DFT results

Task: estimate the r2SCAN+rVV10 result for PbCl$_{3}$ (#59).
Answer: ε$_{2}$ at 0.5 eV excluding the intraband (Drude) term 0.00, ε$_{2}$ at 0.75 eV excluding the intraband (Drude) term 0.00, ε$_{2}$ at 1 eV excluding the intraband (Drude) term 0.00, ε$_{2}$ at 1.25 eV excluding the intraband (Drude) term 0.02, ε$_{2}$ at 1.5 eV excluding the intraband (Drude) term 0.08 and ε$_{2}$ at 2 eV excluding the intraband (Drude) term 0.19